Computed values

We ran r2SCAN with spin–orbit coupling on BeRbPO₄ in Pna2₁ and found that its valence-band spin splitting Δ_v is 0.00 meV and its spin splitting of the conduction band is 0.00 meV. We ran r2SCAN with spin–orbit coupling on BeNa₄H₆ in Cc and found that its valence-band spin splitting Δ_v is 0.00 meV and its spin splitting of the conduction band is 1 meV. When Bi₄Rh₄Nb₃Li in I4̄2m is calculated with r2SCAN with spin–orbit coupling, the valence-band spin splitting Δ_v is 50 meV, the valence-band linear Rashba/Dresselhaus spin-splitting coefficient is 0.53 eV Å, the spin splitting of the conduction band is 0.00 meV and the conduction-band spin-splitting coefficient α is 0.05 eV Å. We ran r2SCAN with spin–orbit coupling on CaZnOSe in Pnma and found that its valence-band spin splitting Δ_v is 0.00 meV, its valence-band linear Rashba/Dresselhaus spin-splitting coefficient is 0.00 eV Å, its spin splitting of the conduction band is 0.00 meV and its conduction-band spin-splitting coefficient α is 0.00 eV Å.